Computed values

the first transition state in the aqueous cleavage of the Ga-O bond of Ga(OH)2(H2O)-OGa(OH)2(H2O) (a cluster model of Ga2O3) by HBr, 3 further explicit waters, etchant at 1 mol/L, its parts already together, a path on which the metal first binds the new group; at this point: Ga-Br forms and H transfer / B3LYP-D4/C-PCM / internuclear distance of the scissile Ga–O bond to the leaving group 1.920 angstrom / magnitude of the imaginary vibrational frequency 609 cm^-1 / Ga-Br distance (forming bond) 2.928 angstrom / ∠(forming bond, bond to LG) 84 °